- Ru2PtAgAl in I4mm, +1.5% strain applied along the [110] axis: MACE-MPA-0 (machine-learned potential) ΔE vs. the undeformed cell 1.574 meV atom⁻¹, uniaxial stress (tension positive) 2.244 GPa
- GaSe, sheet, +1% biaxial strain in its plane: MACE-MPA-0 (machine-learned potential) ΔE vs. the undeformed cell 1.726 meV atom⁻¹, mean in-plane 2D stress (positive = tensile) 0.864 N/m
- Ni3Al5 in P4/mmm, under biaxial strain of -1% in the (001) plane: DFT-PBEsol ΔE vs. the undeformed cell 1.217 meV atom⁻¹, average of the two in-plane principal stresses (tension taken as positive) -1.229 GPa
- ZnGeTi2O6 in R3, under biaxial strain of -1% in the (0001) plane: PET-MAD-S 1.6 (machine-learned potential) ΔE vs. the undeformed cell 1.620 meV atom⁻¹, average of the two in-plane principal stresses (tension taken as positive) -2.368 GPa
- Sc3InN4 in P4/mmm, +1% strain applied along the [100] axis: DFT-PBEsol ΔE vs. the undeformed cell 1.222 meV atom⁻¹, uniaxial stress (tension positive) 3.533 GPa
- TiWO5 in Pmc2_1, under biaxial strain of +1% in the (001) plane: PET-OMAD-S (machine-learned potential) ΔE vs. the undeformed cell 0.219 meV atom⁻¹, average of the two in-plane principal stresses (tension taken as positive) 0.037 GPa
- BAlSb2 in P-4m2, +1.2% uniaxial strain along [110]: MACE-MPA-0 (machine-learned potential) ΔE vs. the undeformed cell 0.444 meV atom⁻¹, uniaxial stress (tension positive) 0.501 GPa
- Sr3Zr3In2N2 in P-4m2, under biaxial strain of -1.2% in the (001) plane: PET-OMat-S (machine-learned potential) ΔE vs. the undeformed cell 2.836 meV atom⁻¹, average of the two in-plane principal stresses (tension taken as positive) -1.680 GPa
- PbSb2O6-type CaSb2O6 in P-31m, under biaxial strain of +0.8% in the (10-10) plane: CHGNet 0.3.0 (machine-learned potential) ΔE vs. the undeformed cell 0.707 meV atom⁻¹, average of the two in-plane principal stresses (tension taken as positive) 1.007 GPa
- BaCd2P2 in P-3m1, under biaxial strain of -0.8% in the (0001) plane: CHGNet 0.3.0 (machine-learned potential) ΔE vs. the undeformed cell 0.504 meV atom⁻¹, average of the two in-plane principal stresses (tension taken as positive) -0.392 GPa
- CaPtCdSn in Amm2, under biaxial strain of +1.5% in the (010) plane: MACE-MPA-0 (machine-learned potential) ΔE vs. the undeformed cell 2.209 meV atom⁻¹, average of the two in-plane principal stresses (tension taken as positive) 1.001 GPa
- NiCo2B in Pnma, +1.5% biaxial strain in the (001) plane: PET-OMat-S (machine-learned potential) ΔE vs. the undeformed cell 3.944 meV atom⁻¹, average of the two in-plane principal stresses (tension taken as positive) 4.449 GPa